First-principles data

- BaAl2Ge2 (P-3m1): DFT (r2SCAN) calculated density 4.51 g/cm3, energy above the lowest-energy combination of other phases 17 meV/atom, cohesive energy per atom 3.88 eV atom⁻¹, Fermi-level density of states 0.07 per eV per atom
- FeVSbO6 (P42nm): r²SCAN+U K0 226 GPa
- MgB4 (Pnma): hybrid DFT (HSE06) computed band gap Eg 0.69 eV
- Hf2MoHg (Fm-3m): DFT (r2SCAN) shear modulus 51 GPa, Young's modulus (Y) 137 GPa
- Rb3(SH)S (P21/c): r²SCAN+rVV10 shear modulus 6 GPa, Young's modulus (Y) 17 GPa
- Sc3Ge7 (Cmmm): DFT (r2SCAN) V/N 18.1 Å3/atom
- Zr36N2F (P-3m1), spin polarization neglected: DFT (r2SCAN) calculated density 6.43 g/cm3, cohesive energy per atom 5.81 eV atom⁻¹, Fermi-level density of states 0.599 per eV per atom
- Ba24Bi15O60(NO4) (R3m): hybrid DFT (HSE06) computed band gap including spin-orbit coupling 2.11 eV
- K2Ag4S3 (C2/m): DFT (r2SCAN) magnetization M 0.00 Bohr magnetons per atom
- CaPdSn (Pnma): DFT (r2SCAN) V/N 22.7 Å3/atom
- Ta2Al4C5 (R-3m), F interstitial defect: DFT (r2SCAN) Eb of one added F atom 1.06 eV, change in cell volume induced by one extra fluorine atom 7.5 Å³, M_tot(host cell + one F atom) − M_tot(host cell) 0.00 μB
- Bi4O4Se3 (Amm2): G0W0 with spin-orbit coupling computed band gap Eg 0.89 eV
- Pb16AuZr15O48 (P1): DFT (r2SCAN) V/N 14.5 Å3/atom
- PbY4Te3 (I4/mmm): r²SCAN+rVV10 K0 65 GPa
- CaLaGa3OS6 (Cmm2): DFT (r2SCAN) ΔEf -1.67 eV atom⁻¹
- Mg7PdSc16O32 (P-43m): r²SCAN0 (remark: the magnetic order is undecided) magnetization M 0.04 Bohr magnetons per atom
- Fe3Ni6Zn (P21/m), (100) surface: DFT (r2SCAN) surface energy γ 2.20 J/m²
- HgSb2 (P-3m1): r²SCAN+rVV10 shear modulus 17 GPa, Young's modulus (Y) 43 GPa
- KLuMgSe3 (Cmcm): HSEsol V/N 27.4 Å3/atom
- Li3Bi5(PO4)6 (P1): hybrid DFT (HSE06) V/N 13.7 Å3/atom
- Zr4AlSi (I422), (110) surface: RPBE (remark: on the second side of (110), next to Zr) dissociation barrier of adsorbed N2 (RPBE) 1.00 eV, RPBE transition-state energy for N2 dissociation -2.038 eV, RPBE dissociative adsorption energy of N2 (adjacent fragments) -4.10 eV
- Ag24TcP7Te32 (P1): r²SCAN+rVV10 ΔEf 0.03 eV atom⁻¹
- TlLaP2Se6 (P21/c): DFT (r2SCAN) K0 25 GPa
- SrCu2S2 (P-3m1): hybrid DFT (HSE06) computed band gap Eg 2.17 eV
- β-MgMoO4 (C2/m), interstitial O: the study of a defect (r²SCAN, against HSE06's band edges) defect formation enthalpy at mid-gap EF under the growth conditions most favourable to the defect 2.58 eV, formation energy of the interstitial with the Fermi level at midgap, referenced to the pure element 1.48 eV
- ScZr3C3O (Amm2), slab: large: DFT (r2SCAN) adsorption energy E_ads of H at the r2SCAN level -0.36 eV
- NaTe (Pbcn): r²SCAN+rVV10 computed band gap Eg 0.73 eV
- Rb5YO4 (Pmmn): DFT (r2SCAN) ΔEf -1.81 eV atom⁻¹
- Zr2Ge (I4/mcm): DFT (r2SCAN) magnetization M 0.00 Bohr magnetons per atom
- ordered TiGe1.5Si0.5 (C2221), Al interstitial defect: DFT (r2SCAN) insertion voltage V_ins (one Al atom added) -1.00 V, change in cell volume induced by one extra aluminum atom 25.5 Å³, M_tot(host cell + one Al atom) − M_tot(host cell) 0.00 μB
- W3O8 (Pbam): DFT (r2SCAN) shear modulus 100 GPa, Young's modulus (Y) 259 GPa
- YIrSi (Pnma): DFT (LDA) V/N 17.1 Å3/atom